a mean-field microkinetic model on optB88-vdW//rev-vdW-DF2 (worse than guessing on published processes) gives a thermal Ni(OCH(CH₃)CH₂N(CH₃)₂)2/SiH3N(CH3)2 ALD process for NiSi on the mixed Ni/Si-terminated (010) face of NiSi, with lattice axes chosen so that b < a < c (doses: 10 Pa for 2 s then 100 Pa for 10 s, with 5 s purges, dmap: 1-dimethylamino-2-propoxide) (remark: this model missed its lab check; growth from the precursor alone may be false; the precursor already loosens a ligand as it lands; the model has no sink for the precursor's carbon, so any that stays limits growth; saturation is unsure, as dense layers rebuild the surface; self-limited growth, off the film's composition, with solid Si3N4 favoured; the amount may depend on the film's assumed reach) a net growth per cycle (GPC) of Ni at 100 °C of 24 atoms/nm² and a net growth per cycle (GPC) of Si at 100 °C of 47 atoms/nm². a mean-field microkinetic model on optB88-vdW//rev-vdW-DF2 (worse than guessing on published processes) gives thermal atomic layer deposition of Ni on Ni(111) from NiCl2 and (CH3)2NNH2, with NiCl2 dosed first (doses: 10 Pa for 2 s then 100 Pa for 10 s, with 5 s purges) (remark: this model missed its lab check; growth may be false or begin too cold, as the functionals may put it too far downhill; no growth of Ni, with solid NiCl2 favoured) a net growth per cycle (GPC) of Ni at 200 °C of 0.00 atoms/nm².